With PBE+U, we obtain for CoBi2O4 [P42/mbc] a volume per atom of 16.8 Å3/atom. Calculations on hexagonal CaAuAs [P6_3/mmc, #194] (+2% (10-10) biaxial strain) with r2SCAN yield a volume per atom of 23.1 Å3/atom. With r2SCAN, we obtain for Sc2InAlO6 [R3] a volume per atom of 11.1 Å3/atom. Calculations on Ag2MnN2 [P-3m1] with SevenNet-l3i5 (machine-learned potential) yield a volume per atom of 12.1 Å3/atom.